Computed values

α-NbO2 (I41/a), interstitial N
functional: DD-RSH-CAM
remark: this charge state isn't settled
N–Nb nearest-neighbour bond length for charge +3: 2.07 Å
N–Nb nearest-neighbour bond length for charge +1: 2.05 Å
N–Nb nearest-neighbour bond length for charge -3: 2.06 Å